Computed values

amorphous In-Ga-Zn oxide (In:Ga:Zn = 3:1:2), O atom (bonded to 1 In, 1 Ga and 1 Zn; 3.44 Å from the defect) at an O vacancy with one H 4.0 Å away (charge -1; as H on metal; the missing O was bonded to 2 In and 2 Zn; the metals nearest to the vacant site are In at 1.3 Å, In at 1.7 Å, In at 2.8 Å, Zn at 3.8 Å and Ga at 3.8 Å) by r2SCAN meta-GGA (remark: not checked against measurements; a learned potential made the glass; metals trap two of the electrons, and in HSE06 such forms are almost never as stable as charge +1; without the cell's charged background, about 0.2 eV higher per unit of positive charge; with the core hole its sign may differ) => ΔEB(O 1s, initial state) with respect to the pristine-film O average 0.00 eV, O 1s binding energy shift in the initial-state approximation, relative to the same atom without the defect -0.23 eV